compound	space group	theory	remark	highest zone-center phonon frequency [cm⁻¹]
orthorhombic AlN₈Sc₆Y	No. 25	MACE-MPA-0 (machine-learned potential)	without LO-TO splitting	641
rhombohedral HgPbS₂	No. 166	PET-OMAD-S (machine-learned potential)	without LO-TO splitting	226